Formula & Symmetry & System & Method & Remark & Tensile surface stress averaged over directions [N/m] \\
\hline
(101) tetragonal KSn2Br5 surface & I4/mcm & outermost layer half a layer of Br, subsurface Br and Sn & r2SCAN+rVV10 & - & 0.1 \\
Er5NiPb3 & P63/mcm & (10-10) surface, ending in Pb over Er & DFT (r2SCAN) & - & 1.4 \\
Ag2MgSnS4 & I-4 & (110) surface, ending in half a plane of AgMg over S & DFT (r2SCAN) & - & 0.4 \\
(10-11) trigonal CaMn2P2 surface & P-3m1 & outermost layer Mn, subsurface P & DFT (r2SCAN) & - & 0.4 \\
(011) orthorhombic CeYbSe3 surface & Cmcm & outermost layer Se, subsurface Se, Se and Ce2Yb2 & r2SCAN+rVV10 & - & 1.1 \\
(101) tetragonal W3Si4 surface & I4/mmm & outermost layer Si, subsurface W, Si, W, Si and W & DFT (r2SCAN) & - & 2.8 \\
C15 HfZn2 & Fd-3m & (100) surface, ending in half a plane of Hf over 2 Zn & DFT (r2SCAN) & - & 1.5 \\
(101) tetragonal Ca4YS5 surface & I4/mmm & outermost layer half a layer of S, subsurface Ca, S, Ca, S and Y & DFT (r2SCAN) & - & 0.5 \\
Y2MgSi2 & P4/mbm & (201) surface, ending in Si over Y & DFT (r2SCAN) & - & 1.0 \\
(103) tetragonal YbOs2Si2 surface & I4/mmm & outermost layer Os, subsurface Si & DFT (r2SCAN) & - & 0.8 \\
(001) monoclinic La2ScAlS6 surface & P21/c & outermost layer half a layer of La2S2, subsurface 2 S, ScAl, 2 S and La2S2 & DFT (r2SCAN) & - & 0.5 \\
(010) orthorhombic LaGaOS2 surface & Pbcm & outermost layer S, subsurface La & DFT (r2SCAN) & - & 1.1 \\
(100) tetragonal Zr5Ni4Al surface & P4/m & outermost layer half a layer of Zr, subsurface Ni & DFT (r2SCAN) & - & 1.6 \\
(10-14) rhombohedral LiErSe2 surface & R-3m & outermost layer LiErSe2, subsurface LiErSe2 & DFT (r2SCAN) & 4f levels left out & 0.7 \\
Eu2Os3B5 & C2 & (20-1) surface, ending in half a plane of B over Eu & DFT (r2SCAN) & - & 1.2 \\
(40-1) monoclinic Ta2PdSe6 surface & C2/m & outermost layer Se, subsurface Se, Ta, Se and Pd & r2SCAN+rVV10 & - & 0.5 \\